* K₃CrF₆ in Fm-3m, No. 225: r2SCAN+U volume 16.6 Å^3/atom
* Mn₄AlSnC₂ in P-6m2, No. 187: r²SCAN plasma frequency ω_p 3.22 eV, Fermi velocity v_F (rms) 3.04 ×10⁵ m/s, electrical resistivity times electron MFP 18.5 ×10⁻¹⁶ Ω m², ħω_p,min 1.26 eV, maximum plasma frequency 3.85 eV, ρ_0λ along the best axis 13.2 ×10⁻¹⁶ Ω m²